the ScPdGa(001) surface (Pnma, #62) (15.0 Å thick film) was studied in HSE06, where its computed band gap equals 0.00 eV.
In2PSb (P2_1/m, #11) was studied in r2SCAN, where its lattice constant a equals 3.198 Å, its lattice constant b equals 5.584 Å, its lattice constant c equals 10.88 Å, its density equals 6.535 g/cm³, its mean distance to the nearest neighbour equals 2.802 Å and its β of the conventional cell equals 90.18 °.